DFT (PBEsol) gives a neutral Si-on-Sn antisite (site 2 of 2) in Sn2GeSi3N8 in Pm (28-atom cell, from the pure elements) (remark: doubtful) an energy of formation of -3.65 eV.
DFT (r2SCAN) predicts that a neutral vacancy on the Nb sublattice in Li2TaNbO6 in No. 146 (40-atom supercell, referenced to the pure elements) (remark: doubtful: it includes the strain energy of another functional's geometry) has an energy of formation of 18.24 eV.